Computed values

formula & symmetry & case & method & remark & result \\
\hline
LiNaS$_2$ & P$\bar{6}$m2, hexagonal & - & HISS & - & atomic volume 20.2 Å³/atom \\
MgSn5Te6 & C2/m & - & PET-OMat-S (machine-learned potential) & without LO-TO splitting & highest optical phonon frequency at Γ 158 cm⁻¹ \\
SiSn & Imm2, orthorhombic & ε_[001] = -4.5%, uniaxial & mBJ+SOC & - & calculated minimum direct band gap 0.177 eV \\
GeNb$_6$Pt & Pm$\bar{3}$, cubic & - & PBEsol & doubtful: the average over energy may be far from the value at the Fermi level itself, and can even change the other way & density of states within about 0.2 eV of the Fermi energy 1.496 states/eV per atom \\